Calculations on a (101) slab of Ti5CuAl4 (P4/mmm) (11.1 Å thick layer) with MS-B86bl yield a density of states within about 0.2 eV of the Fermi level of 0.896 states/eV per atom.
With DFT-PBEsol, we obtain for a (010) slab of La2GaAl5 (Amm2) (6.6 Å thick layer) a density of states within about 0.2 eV of the Fermi level of 0.796 states/eV per atom.
Calculations on a (110) slab of Mo2RhNi (Pmmm) (4.4 Å thick layer) with r²SCAN+rVV10 yield a density of states within about 0.2 eV of the Fermi level of 0.965 states/eV per atom.
Calculations on a (11-20) slab of LaHfAs2 (R-3m) (10.0 Å thick layer) with DFT-r2SCAN yield a density of states within about 0.2 eV of the Fermi level of 0.365 states/eV per atom.
With WC, we obtain for a (110) slab of SnCdSe2 (P4/mmm) (11.6 Å thick layer) a density of states within about 0.2 eV of the Fermi level of 0.191 states/eV per atom.
Calculations on a (100) slab of Ta3Mo5 (I4mm) (6.7 Å thick layer) with DFT-HSE06 yield a density of states within about 0.2 eV of the Fermi level of 0.779 states/eV per atom.
With DFT-PBEsol, we obtain for a (110) slab of Mo5Pt4 (I4/mmm) (17.7 Å thick layer) a density of states within about 0.2 eV of the Fermi level of 0.920 states/eV per atom.
Calculations on a (010) slab of MnPt3Cu (Cmcm) (9.2 Å thick layer) with DFT-r2SCAN (remark: not the ground state) yield a density of states within about 0.2 eV of the Fermi level of 0.876 states/eV per atom, a spin polarisation near the Fermi level of 23.77 % and a largest spin moment on one atom of 4.004 μB.